r2SCAN+SOC run on La2Ta2O5Se2 (space group I4/mmm) (remark: doubtful: the average over energy may be far from the value at the Fermi level itself, and can even change the other way) finished: DOS near E_F (about ±0.4 eV) = 0.340 states/eV per atom
r2SCAN+SOC run on Zr4NbCN4 (space group Cm), V(Zr)⁰ (site 1 of 4), 30-atom cell finished: DOS near E_F (about ±0.4 eV) = 0.255 states/eV per atom